Calculated properties

According to r²SCAN, Ti6BSi2 (P-62m) has a ΔEf of -0.71 eV/atom.
According to PBEsol, NbCu3 (I4/mmm) has a ΔEf of 0.08 eV/atom.
According to r²SCAN, ordered Hg0.5Zn0.5Te (Cm) has a ΔEf of -0.37 eV/atom.
At the r²SCAN level, NbMoAl10 (P312) shows a ΔEf of -0.26 eV/atom.
At the WC level, Cd2La2CuAgP4 (Cm) (remark: doubtful: it includes the strain energy of another functional's geometry) shows a ΔEf of -0.69 eV/atom.
According to LDA, HfPbSi2CGe3 (Cm) (remark: doubtful: it includes the strain energy of another functional's geometry) has a ΔEf of 0.32 eV/atom.
According to RPA@PBEsol, Rh2NiSb (I4/mmm) (remark: doubtful: it includes the strain energy of another functional's geometry) has a ΔEf of -0.28 eV/atom.
According to PET-OMAD-S (machine-learned potential), Tl2Ga2AlAs5 (I-4m2) has a ΔEf of -0.12 eV/atom.
At the PET-OMat-S+D3(BJ) (machine-learned potential) level, Zn2Cd2SSe2Te (Amm2) shows a ΔEf of -0.54 eV/atom.
According to PBEsol, TaAl2 (Cmmm) has a ΔEf of -0.22 eV/atom.
At the r²SCAN+D3(BJ) level, Cd3Zn5S6Se2 (P3m1) (remark: doubtful: it includes the strain energy of another functional's geometry) shows a ΔEf of -0.88 eV/atom.
At the PBEsol level, HfSeH2 (Pmn21) shows a ΔEf of -0.83 eV/atom.
At the WC level, W2ZrTiN4 (P3m1) (remark: doubtful: it includes the strain energy of another functional's geometry) shows a ΔEf of -0.99 eV/atom.
At the rVV10 level, N4I3BrCl4 (P-1) shows a ΔEf of -0.31 eV/atom.
According to HSE06+D3(BJ), W2TiS5Te (Cm) (remark: doubtful: it includes the strain energy of another functional's geometry) has a ΔEf of -0.95 eV/atom.
At the mBEEF level, BaRhSi3 (I4mm) shows a ΔEf of -0.47 eV/atom.